Computed values

crystal & system & method & remark & ¹⁷O quadrupole coupling C_Q (eQV_zz/h) [MHz] \\
\hline
a-InGaZnO$_4$ model prepared by cooling at 270 K/ps & O atom (bonded to 2 In, 1 Ga and 1 Zn; 2.46 Å from the defect) at an O vacancy holding one H (charge -1; as H on metal; the missing O was bonded to 2 In and 2 Zn; nearest metals Zn at 1.7 Å, Zn at 1.9 Å, In at 2.7 Å, In at 2.7 Å and Ga at 3.2 Å) & HSE06 on r²SCAN geometries & such values missed their lab check; a learned potential made the glass; metals trap two of the electrons, and in HSE06 such forms are almost never as stable as charge +1; includes a lasting rearrangement of the glass & 2.87 \\